Simulation summary

1. ZnHg2Te3 (space group Cc, no. 9): r2SCAN meta-GGA calculated least direct gap 0.16 eV